Calculated properties

Compound & Space group & Theory & Result \\
\hline
Sr₂PtCu intermetallic & #160 & r2SCAN+rVV10 & DOS at EF with SOC 0.73 per eV per atom \\
NbBi intermetallic & #51 & r2SCAN+rVV10 & DOS at EF with SOC 0.59 per eV per atom \\
TiMn2Pt & P4/mmm & r2SCAN & DOS at EF with SOC 0.51 per eV per atom; E_coh (SOC) 4.62 eV/atom \\
Ni3Pb2S2 & R-3m & r2SCAN & DOS at EF with SOC 0.49 per eV per atom \\
Bi₂FeSbO₈ & #65 & r2SCAN & DOS at EF with SOC 0.21 per eV per atom \\
Sr2NiReO6 & I4/m & r2SCAN & DOS at EF with SOC 0.25 per eV per atom \\
kesterite Cu₂ZnSnSe₄ & - & r2SCAN & DOS at EF with SOC 0.009 per eV per atom \\
thorium platinum silicide (ThPt₂Si₂) & #129 & r2SCAN & DOS at EF with SOC 0.32 per eV per atom \\
europium gold arsenide (EuAuAs) & #194 & r2SCAN & DOS at EF with SOC 0.26 per eV per atom \\
palladium telluride (PdTe₅) & #10 & r2SCAN+rVV10 & DOS at EF with SOC 0.38 per eV per atom \\
SrSnBi & Cmcm & r2SCAN+rVV10 & DOS at EF with SOC 0.36 per eV per atom \\
parkerite-type Rh₃Bi₂Se₂ & - & r2SCAN & DOS at EF with SOC 0.49 per eV per atom \\
MnIBr₄ & #15 & r2SCAN+U+rVV10 & DOS at EF with SOC 0.42 per eV per atom \\
hafnium nickel phosphide (Hf₂Ni₅P₃) & #36 & r2SCAN & DOS at EF with SOC 0.40 per eV per atom; E_coh (SOC) 5.34 eV/atom \\
Ba3CuAu & C2/m & r2SCAN+rVV10 & DOS at EF with SOC 0.81 per eV per atom \\
strontium tin sulfide (Sr₃Sn₅S₁₂) & #230 & r2SCAN+rVV10 & DOS at EF with SOC 0.20 per eV per atom \\
tin telluride (Sn₃Te₄) & #166 & r2SCAN+rVV10 & DOS at EF with SOC 0.55 per eV per atom \\
nickel tin phosphide (Ni₂₁Sn₂P₆) & #225 & r2SCAN & DOS at EF with SOC 0.24 per eV per atom \\
Cu2OsBr6 & R-3 & r2SCAN+rVV10 & DOS at EF with SOC 0.20 per eV per atom \\
WN & Pm-3m & r2SCAN & DOS at EF with SOC 0.28 per eV per atom; E_coh (SOC) 6.65 eV/atom \\
AgCr2Te4 & Fd-3m & r2SCAN+rVV10 & DOS at EF with SOC 0.29 per eV per atom \\
η-Ta₂N₃ & #62 & r2SCAN & DOS at EF with SOC 0.26 per eV per atom; E_coh (SOC) 7.11 eV/atom \\
ZrNiBi intermetallic & #63 & r2SCAN+rVV10 & DOS at EF with SOC 0.53 per eV per atom \\
hafnium titanium nitride (Hf₃TiN₄) & #166 & r2SCAN & DOS at EF with SOC 0.32 per eV per atom; E_coh (SOC) 7.11 eV/atom \\